DFT results

| Formula | Space group | System | Theory | Remark | Result |
|---|---|---|---|---|---|
| a-InGaZnO4 (cooling rate 270 K/ps) | - | O atom (neighbours Ga at 1.82 Å (which has 3 O), Ga at 1.84 Å (4 O), Zn at 1.99 Å (4 O); 3.02 Å from the defect) at an O vacancy (charge +1; the missing O was bonded to 1 In, 1 Ga and 1 Zn; nearest metals Zn at 1.7 Å, Ga at 2.1 Å, In at 2.5 Å, Ga at 3.2 Å and Ga at 3.5 Å) | r2SCAN | not checked against measurements; a learned potential made the glass; this form is never the stable one in HSE06 | isotropic ¹⁷O hyperfine constant a_iso -20.0 MHz; ¹⁷O hyperfine coupling Axx (smallest-magnitude principal value) -8.5 MHz; intermediate-magnitude ¹⁷O A-tensor principal component -8.8 MHz; largest-magnitude principal value of the ¹⁷O hyperfine tensor -42.7 MHz |
| one Cu atom coadsorbed with 0.25 monolayer of C on Ir(111) | - | - | PBEsol | the same calculation in r2SCAN+rVV10 missed its lab check on metal adatoms; the added element's arrangement is assumed | adatom adsorption energy, E_ads = E(slab+atom) − E(slab) − E(atom) -4.157 eV |
| CH3N(CH2)CH3 adsorbed on Al-terminated RuAl(100) | - | - | r²SCAN+rVV10//rev-vdW-DF2 | the same calculation in rev-vdW-DF2 missed its lab check | ΔEf (vs. CH4(g), NH3(g), H2(g)) 2.16 eV |
| HfAl2O5 glass | - | one H2O molecule | transition-state theory on rev-vdW-DF2 on r²SCAN+rVV10 geometries | not checked against measurements; a learned potential made the glass; may hold only below about 10^-1 Pa; for the intact gas, which may also react with the glass; may be too low, as a cell with no path isn't counted; uncertain by an order of magnitude or more; a real film may be far more permeable; in some cells the gas reacts beyond the saddle | common logarithm of the infinite-dilution permeability in mol m⁻¹ s⁻¹ Pa⁻¹ at T = 25 °C (median of 2 supercells) -48.8 |
| 4H-SiC | P63mc | B on C's site next to a vacancy of C, 4H polytype, charge 0, spin 1/2, on the quasi-cubic site of C and the quasi-cubic site of C, about C1 symmetry | DD-PBE0 on HSE06 geometries | - | total spin-up minus spin-down population of the B atoms 0.00 electrons; total spin-up minus spin-down population of the C atoms 0.30 electrons; total spin-up minus spin-down population of the Si atoms 0.69 electrons |
| polar orthorhombic (space group No. 29) HfO2 with Sn on 6.25% of cation sites and uncompensated V_O on 1.56% of the O sublattice | - | stress-free boundary conditions, one quasirandom Hf30Sn2O63 simulation cell, whole-cell polarization switching that swaps polar and spacer layers | r²SCAN+rVV10 | not checked against measurements | energy barrier for polarization reversal 78.9 meV per formula unit; energy difference between the reversed and initial states at fixed dopant positions 19.4 meV per formula unit; switched charge density along c divided by two (Ps) 50.7 μC cm⁻² |
| adsorbate-free Cu(100) surface | - | ordered monolayer of the phosphonic acid C8H19O3P (R-PO(OH)2 → RPO3H* + ½ H2, R = octyl) | rev-vdW-DF2 | this kind of calculation missed its lab check; at one density or more, a proton has passed between the heads, so the equation gives their average form | coverage Γ of lowest E per molecule (tested at 3.94, 4.51 and 5.26) 4.51 molecules/nm² |
| rhodium cluster containing 5 atoms on alpha-cristobalite SiO2(101), single silanol density 4.9 per nm² | - | - | r²SCAN+rVV10 | this method missed its lab check; reactions weren't searched for, so a lower one may exist | energy of the configuration with broken surface bonds relative to the lowest-energy intact one -1.20 eV |
| AlCu | C2/m, monoclinic | vacancy-mediated Al self-diffusion jump, monoclinic cell, β = 125°, initial site 2d (Al), final site 4i (Al, nearest-neighbor distance 2.50 Å, to Cu), separation 2.88 Å, jump vector (-0.12, 0, -0.5) in units of the lattice vectors | r2SCAN | not checked against measurements | migration energy Em 0.14 eV; saddle-point energy relative to the final state of the forward jump 0.78 eV |
| an adlayer of CHC on Mo(110) | - | 1.12 nm² cell | rev-vdW-DF2 | - | average formation energy per adsorbate at a coverage of 6.2 nm⁻², relative to gas-phase CH4 and H2 1.37 eV; average formation energy per adsorbate at a coverage of 7.1 nm⁻², relative to gas-phase CH4 and H2 1.48 eV |
| gas-phase dissociative electron attachment e⁻ + Ta(NtBu)(NEtMe)2 → Ta(NEtMe)2 + NtBu⁻ | - | - | r²SCAN-D4//ωB97X-D3(BJ) | not checked against measurements | thermochemical threshold at 0 K 5.56 eV |
| Pca2_1 Hf0.5Zr0.5O2 (110) slab in vacuum (8 cation layers) | - | P along c, Hf and Zr ordered on alternate planes, Cl substituted for 1 O per 37 Å² on each face, 2 Cl per O removed | r²SCAN+rVV10 | not checked against measurements | mean metal–ligand bond distance ⟨d⟩ in metal layer 1 numbered from the surface and averaged over the two faces 2.165 angstrom; mean metal–ligand bond distance ⟨d⟩ in metal layer 2 numbered from the surface and averaged over the two faces 2.127 angstrom; mean metal–ligand bond distance ⟨d⟩ in metal layer 3 numbered from the surface and averaged over the two faces 2.137 angstrom; mean metal–ligand bond distance ⟨d⟩ in metal layer 4 numbered from the surface and averaged over the two faces 2.136 angstrom |
| dissociation of gaseous Ga(SH)3 into Ga(SH)2 and SH | - | - | r²SCAN-D4//ωB97X-D3(BJ) | not checked against measurements | D_0 3.36 eV |
| SiH3F adsorbed on W(110) | - | - | rev-vdW-DF2 | this method missed its lab check on binding energies | Gibbs adsorption energy within the harmonic approximation at 200 °C and 10 Pa -1.52 eV; Gibbs adsorption energy within the harmonic approximation at 300 °C and 10 Pa -1.27 eV; Gibbs adsorption energy within the harmonic approximation at 400 °C and 10 Pa -1.02 eV |
| freestanding ZrO2 membrane with (010) faces and 12 cation layers, derived from the monoclinic P21/c polymorph | - | clean surface | LDA on r²SCAN+rVV10 geometries | not checked against measurements | surface energy σ (mean of both faces) 1.60 J/m²; energy above the bulk monoclinic (P21/c) polymorph 222.6 meV per cation; unsigned vacuum potential jump ΔV_vac between opposite faces 0.00 eV |
| hydroxylated monoclinic HfO2(-111), with 2.3 terminal OH and 2.3 bridging OH per nm² | - | surface Hf atom (bonded to 6 O, and to O of the adsorbate; 1.9 Å below the adsorbate-free surface's top heavy atom; one of 2 alike) beside intact adsorbed tricarbonyl(1,3-cyclohexadiene)ruthenium, coverage 0.76 per nm² | HSE06 ΔSCF on r²SCAN+rVV10 geometries | its lab check passed, but had no case like this; its calibration, in a metal, may not carry over; less sure for a transition metal in a compound | Hf 4f7/2 core ionization energy (relative to the vacuum level of the surface with no adsorbate, calibrated using one experimental peak) 21.54 eV |
| fluorinated α-Al2O3(0001) with 15.3 F/nm² | - | reaction Al(C2H5)2* + F* → Al vacancy + AlF(C2H5)2(g) at a top Al atom (originally bonded to 3 O and 3 F), surface unit cell of 1.37 nm² | RPBE//r²SCAN+rVV10 | not checked against measurements | desorption energy of the etching product -1.13 eV |
| the reaction cyclo[CH2CH2CHCHCH]* → CpH* + H* on Si-terminated C49-TiSi2(021) (axes a < c < b) | - | - | rev-vdW-DF2 | not checked against measurements | ΔE_rxn (species adsorbed separately) 0.08 eV |
| amorphous Al2O3 between W(110) electrodes | - | model's 68 O atoms bonded to three Al in the amorphous Al2O3 in a stack | PBEsol on r²SCAN geometries | atoms' shifts narrowly missed their lab check; one small model of the interface; the stack has a lower, rebuilt form; the shift's zero is unsure by a few tenths of an eV | average initial-state O 1s binding energy minus the mean value in the amorphous Al2O3 layer 3–5.5 Å from the metal -0.06 eV; minimum initial-state O 1s core-level shift relative to the mean line in amorphous Al2O3 3 to 5.5 Å from the metal -0.66 eV; highest O 1s binding energy shift without final-state screening, with zero at the mean line in amorphous Al2O3 at a distance of 3 to 5.5 Å from the metal 0.66 eV |
| gaseous PdH | - | name: palladium monohydride | r²SCAN-D4//ωB97X-D3(BJ) | not checked against measurements | vertical ionisation energy (VIE) 8.88 eV; adiabatic ionisation energy 8.85 eV; vertical electron affinity EA_v 1.28 eV; EA (adiabatic) 1.29 eV; vertical photodetachment energy of the anion 1.28 eV |
| BH3 adsorbed on the clean Ru(0001) surface | - | adsorbed without dissociation, 0.99/nm² | RPBE | the same calculation in r2SCAN+rVV10 missed its lab check | binding energy relative to ½ B2H6 (negative = more stable than ½ B2H6) -1.49 eV |
| Si(OEt)4 adsorbed on TiN(111), with a full layer of NH in the places of the next N | - | adsorbed without dissociation, 0.68/nm² | r²SCAN+rVV10 | not checked against measurements; an idealized termination | energy of adsorption, negative when adsorption is favorable -0.86 eV |
| otherwise H-saturated Si(110) surface | - | band of the Si-H stretch of SiH bonded to three Si (2 modes per cell) at the reacting site before the step Cl* + H* → HCl(g) (at two bonded surface atoms (Ge-Cl and Ge-H)), 1.3 nm² supercell | r²SCAN+rVV10 | - | average length of the bonds undergoing the stretching vibration 1.489 angstrom; bond-projected interatomic force constant in Cartesian coordinates 16.3 eV/Å² |
| Si0.5Ge0.5(100)-(2×1), with one Cl on each dimer atom | - | etch step (*Si)SiCl3 + H(g) → *Si• + SiHCl3(g) (H• breaking the last Si-Si back bond; once the site has reacted with 2 Cl2), 1.22 nm² cell | HSE06-D3(BJ)//r²SCAN+rVV10 | not checked against measurements; includes the strain of a crowded layer; one random arrangement of the alloy; other bonds change too | reaction energy at infinite separation of both reactants and products -3.25 eV; ΔE from separated reactants to adsorbed products, prior to desorption -3.64 eV; E_des of the gaseous product 0.39 eV |